DFT results

Fe2O5RbSb (P2/c) was studied in r²SCAN+U, where its magnetic moment per atom equals 0.00 Bohr magnetons per atom.
Mn2O4V (C2/c) was studied in r2SCAN, where its E_form equals -2.27 eV/atom.
Ba4Bi4Te4S7 (C2/m) was studied in HSE06, where its calculated electronic band gap equals 0.00 eV.
Within r²SCAN+rVV10, AuCl6Cs2In (I4/mmm) is found to have a V/N of 29.7 Å³ per atom.
Within r²SCAN+rVV10, CrOF (Cmcm) is found to have a magnetic moment per atom of 1.00 Bohr magnetons per atom.
cesium bismuth molybdate (P-3) was studied in r²SCAN+rVV10, where its ρ equals 4.61 g/cc and its crystal binding energy relative to isolated atoms equals 5.21 eV/atom.
Within r²SCAN+U, strontium hexafluorotitanate (P-31c) is found to have a V/N of 16.3 Å³ per atom.
Within HSE06, AlN2V (P63/mmc) is found to have a calculated minimum vertical gap between the valence and conduction bands of 1.83 eV.